Computed values

Calculations on Y substituting for Hf in HfGeO4 [I41/a] (1 in 4) with DFT-PBEsol yield a substitution energy of 2.28 eV.
With MS-PBEl, we obtain for a Li substitutional on Au (12-fold site) in orthorhombic Au4AgCu2 [#55] (site fraction 1/16) (remark: doubtful: it includes the strain energy of another functional's geometry) a substitution energy of -1.00 eV.
Calculations on a Cd substitutional on Li in hexagonal LiBa2AgP2 [#187] (site fraction 1/4) with r2SCAN+rVV10 yield a substitution energy of 1.21 eV.
Calculations on Ir substituting for Ge in GeAs2Te4 [R-3m] (1 in 4) with rVV10 (remark: doubtful) yield a substitution energy of 0.57 eV.
With DFT-r2SCAN, we obtain for a Se substitutional on Si (site 2 of 2) in coesite (silica) (site fraction 1/8) a substitution energy of 9.08 eV.
With BEEF-vdW, we obtain for Pd substituting for Pt (site 1 of 5) in Pt12InSn3 [P4/mmm] (1 in 24) (remark: doubtful: it includes the strain energy of another functional's geometry) a substitution energy of -0.11 eV.
With MACE-MPA-0+D3(BJ) (machine-learned potential), we obtain for As substituting for N in SbN2F5 [Immm] (1 in 8) a substitution energy of 2.36 eV.
Calculations on an O substitutional on C in cubic Mo3Al2C [#213] (site fraction 1/4) with r2SCAN+D3(BJ) yield a substitution energy of -1.51 eV.
With DFT-HSE06, we obtain for a S substitutional on Se in tetragonal AgCuIn2Se4 [#121] (site fraction 1/16) a substitution energy of -0.03 eV.
With TM, we obtain for an In substitutional on Ga in tetragonal NiGa4Al [#140] (site fraction 1/16) (remark: doubtful: it includes the strain energy of another functional's geometry) a substitution energy of 0.50 eV.
Calculations on Lu substituting for Mn in Mn3Sn [P63/mmc] (1 in 18) with DFT-r2SCAN (remark: doubtful) yield a substitution energy of -0.34 eV.
Calculations on Sb substituting for Sn in Fe6SnSi [P4/mmm] (1 in 4) with DFT-PBEsol yield a substitution energy of 0.00 eV.
With PET-OMat-S+D3(BJ) (machine-learned potential), we obtain for a vanadium substitutional on Mo in 3R-molybdenum disulfide [#160] (site fraction 1/12) a substitution energy of -0.14 eV.
Calculations on a Sn substitutional on Pd (site 2 of 2) in TiAl3-type VPd3 (site fraction 1/24) with DFT-r2SCAN yield a substitution energy of -0.89 eV.
With DFT-PBEsol, we obtain for an Au substitutional on Ag in tetragonal HfZrAg [#129] (site fraction 1/8) a substitution energy of -0.66 eV.
With DFT-HSE06, we obtain for a Mn substitutional on Cr (6-fold site) in triclinic Cr3AgO8 [#2] (site fraction 1/9) a substitution energy of 1.33 eV.
With r2SCAN+rVV10+SOC, we obtain for a Si substitutional on Sb in orthorhombic Cs2TlSb [#44] (site fraction 1/9) (remark: doubtful: it includes the strain energy of another functional's geometry) a substitution energy of 2.00 eV.
Calculations on a Pd substitutional on Zn in monoclinic Ba2ZnO3 [#15] (site fraction 1/4) with DFT-PBEsol yield a substitution energy of 2.94 eV.
With DFT-r2SCAN, we obtain for a Ru substitutional on In in CuAu-type copper indium sulfide (site fraction 1/8) a substitution energy of 2.26 eV.
With DFT-r2SCAN, we obtain for a Sn substitutional on As in tetragonal BeZnGe2As4 [#121] (site fraction 1/16) (remark: doubtful) a substitution energy of 1.37 eV.
With DFT-HSE06, we obtain for a N substitutional on O (3-fold site) in fergusonite-type europium orthotantalate (site fraction 1/16) a substitution energy of 5.45 eV.
Calculations on a F substitutional on O (site 1 of 4) in monoclinic CuZnP2O7 [#5] (site fraction 1/28) with BEEF-vdW (remark: doubtful: it includes the strain energy of another functional's geometry) yield a substitution energy of 0.07 eV.
Calculations on Ga substituting for Al (site 2 of 3) in TaIr4Al5 [P4/mmm] (1 in 20) with DFT (LDA) (remark: doubtful: it includes the strain energy of another functional's geometry) yield a substitution energy of 0.58 eV.
With PET-OMat-S (machine-learned potential), we obtain for a Pt substitutional on Ni (next to 4 Co and 4 Ni) in orthorhombic Y2Co5Ni5 [#47] (site fraction 1/10) a substitution energy of -0.91 eV.